{"formula": "Σ49 (853)[-111] symmetric tilt grain boundary in bcc Mo", "xc": "r2SCAN meta-GGA", "r_max of interstitial sites (site centre to nearest nucleus) [angstrom]": 2.13}
{"formula": "Si–O bond cleavage in the silicon oxynitride cluster model Si(NH2)(OH)2-OSiH3 by HF together with H3O⁺ in aqueous solution", "case": "3 additional explicit water molecules, 1 M preassociated etchant, associative pathway", "xc": "LC-ωPBE-D3(BJ)/SMD//B3LYP-D4", "remark": "this method missed its lab check; the change with temperature is unreliable; probably overstates the barrier, as another protonated group would leave first", "log10 of the reaction rate per bond in 1/s from the Eyring equation at 80 °C with the preassociated etchant complex at 1 M": 5.5}
{"formula": "TiN(111), with a full layer of O in the places of the next N, and H on one O in three", "case": "surface O atom (bonded to 3 Ti; 0.1 Å below the surface's top heavy atom; one of 8 alike)", "xc": "r²SCAN+rVV10", "remark": "an idealized termination", "interatomic distance between bonded O and Ti atoms [angstrom]": 1.97}
{"formula": "diamond cubic elemental silicon", "case": "As_{Si}–Cl_{i} complex, charge state 0, Cs symmetry", "xc": "PBEsol at r²SCAN's lattice", "d(Cl–Si) at the defect (64-atom host supercell, 1 k-point) [angstrom]": 2.093}